Calculated properties

The initial uptake of bis(cyclopentadienyl)ruthenium after the inhibitor 3-hexyne (100 Pa; a layer with a one-molecule gap in each cell wherever it stays) on bare TiN(100) versus amorphous SiO2 with 4.1 OH per nm² (precursor at 10 Pa) was studied in transition-state theory on optB88-vdW//r2SCAN+rVV10 (no better than guessing on published processes) (remark: r2SCAN+rVV10 missed its lab check on sticking probabilities; first steps on ideal surfaces, not a film's selectivity; one patch of a glass that a learned potential made; the limits are for a further step that takes 1 s or no time; the slab has a lower form; this approach missed its lab check on selectivity; uptake on TiN(100) is rough), where its lower limit of log10 of the uptake rate on TiN(100) over that on SiO2 (150 °C) equals 3.3, its lower limit of log10 of the uptake rate on TiN(100) over that on SiO2 (250 °C) equals 1.9, its lower limit of log10 of the uptake rate on TiN(100) over that on SiO2 (350 °C) equals 0.9, its upper limit of log10 of the uptake rate on TiN(100) over that on SiO2 (150 °C) equals 6.1, its upper limit of log10 of the uptake rate on TiN(100) over that on SiO2 (250 °C) equals 4.1 and its upper limit of log10 of the uptake rate on TiN(100) over that on SiO2 (350 °C) equals 2.8.